Simulation summary

crystal  system  functional  remark  Bader atomic charge q(C) in the electronic ground state [e]  QTAIM charge of C in the presence of the core hole, including the hole's charge [e]  adsorbate's uptake of Bader electrons in response to core ionisation (overstates the charge transfer)
clean m-HfO2(-111)  C atom (bonded to 2 F and C, and to O of the surface) of intact adsorbed hexafluorobutadiene, coverage 0.76 × 10¹⁴ cm⁻²  r²SCAN on r²SCAN+rVV10 geometries  at best metastable, as a reacted form is lower  1.84  0.71  0.75